DFT results

Within HSE06, La5Sb4P (I4/mmm, tetragonal) is found to have a computed band gap with SOC of 0.00 eV.
Within r²SCAN+rVV10, Y4Sb2PS (P2/m, monoclinic) is found to have a computed band gap with SOC of 0.00 eV.
Within r2SCAN, Ca2MgAu3Zn4 (P-4m2, tetragonal) is found to have a computed band gap with SOC of 0.00 eV.
YbNi2H6 (P6/mmm, hexagonal) was studied in r2SCAN, where its computed band gap with SOC equals 0.00 eV.
Within r2SCAN, Rh3InSnS2 (R-3m, rhombohedral) is found to have a computed band gap with SOC of 0.00 eV.
PdPt5Cu4 (P4/mmm, tetragonal) was studied in r2SCAN, where its computed band gap with SOC equals 0.00 eV.
Within r2SCAN, LaTi2Sn (Cmcm, orthorhombic) is found to have a computed band gap with SOC of 0.00 eV.
Tl2AgCuSe4 (I-4, tetragonal) was studied in HSE06, where its computed band gap with SOC equals 0.00 eV.
Within r²SCAN+rVV10, Ba3YTe4 (P2/c, monoclinic) is found to have a computed band gap with SOC of 0.00 eV.
La2Zr3Sn4 (P21/c, monoclinic) was studied in r2SCAN, where its computed band gap with SOC equals 0.00 eV.
Within r2SCAN, PdAgSn (P4/nmm, tetragonal) is found to have a computed band gap with SOC of 0.00 eV.
Within r2SCAN, K3Li2HgF8 (P-3m1, trigonal) is found to have a computed band gap with SOC of 0.00 eV.